* Pd2Cd5Au [Cmmm]: r²SCAN+SOC (remark: doubtful: the cell and its end members may not have kept one structure) formation energy referenced to the I4/mmm phases of PdAu3 and PdCd3 -49.62 meV per atom